{"formula": "W2Mo2S7Se", "sg": "No. 156", "case": "(0001) biaxial strain, ε = -2%", "xc": "GFN1-xTB (tight binding)", "remark": "doubtful: it relaxed to a cell whose proportions differ from the given one's by over 8%", "calculated electronic band gap [eV]": 0.93}
{"formula": "HfS2", "sg": "No. 205", "xc": "GW (G₀W₀@PBEsol)", "calculated electronic band gap [eV]": 1.13, "experimental value": "HfS2 (P-3m1): band gap = 2.0 eV (indirect)"}
{"formula": "WMoO4", "sg": "P-6m2", "xc": "HSE06@PBE", "calculated electronic band gap [eV]": 1.22}
{"formula": "rock-salt ZnO", "sg": "Fm-3m", "xc": "HSE06@PBE", "calculated electronic band gap [eV]": 2.59, "experimental value": "ZnO (phase not stated): band gap = 3.37 eV (bulk literature value)"}
{"formula": "rutile SnO2", "sg": "P42/mnm", "case": "+2.4% shear strain between [001] and [100]", "xc": "HSE06@PBE", "calculated electronic band gap [eV]": 2.72, "experimental value": "unstrained SnO2 (P42/mnm): band gap = 3.5 eV (approximate)"}
{"formula": "Rb2Ca2AsSb", "sg": "P4mm", "case": "+0.5% biaxial strain in the (001) plane", "xc": "GW (G₀W₀@PBE)", "calculated electronic band gap [eV]": 2.26}
{"formula": "TiSiC2", "sg": "R3m", "case": "-0.8% uniaxial strain along [11-20]", "xc": "HSE06+D3(BJ)", "remark": "doubtful: the k-points may have missed a band edge, or a crossing of bands", "calculated electronic band gap [eV]": 1.99}
{"formula": "HfTiS4", "case": "sheet, +1% biaxial strain in its plane", "xc": "revTPSS", "calculated electronic band gap [eV]": 0.62}
{"formula": "In4TeSeS2", "sg": "No. 156", "xc": "PBE0", "calculated electronic band gap [eV]": 1.47}
{"formula": "Ta2W2CN3", "sg": "No. 44", "xc": "PBEsol", "calculated electronic band gap [eV]": 0.00}
{"formula": "Na4CdTl3", "sg": "No. 115", "case": "-3% (100) biaxial strain, out-of-plane dimension fixed", "xc": "PBE", "calculated electronic band gap [eV]": 0.00}
{"formula": "LiBiF6", "sg": "No. 148", "xc": "HSE06@PBE", "calculated electronic band gap [eV]": 5.06}
{"formula": "WMoSeTe3", "sg": "No. 156", "case": "(0001) biaxial strain, ε = +2.4%", "xc": "GW (G₀W₀@PBE)", "calculated electronic band gap [eV]": 0.66}
{"formula": "SnSi4C5", "sg": "P3m1", "xc": "PBE", "calculated electronic band gap [eV]": 0.98}
{"formula": "Na2Bi2Se3S", "sg": "No. 44", "xc": "PBE", "calculated electronic band gap [eV]": 0.67}
{"formula": "CuO", "sg": "No. 131", "case": "+2.4% (001) biaxial strain, out-of-plane dimension fixed", "xc": "PBEsol", "calculated electronic band gap [eV]": 0.00}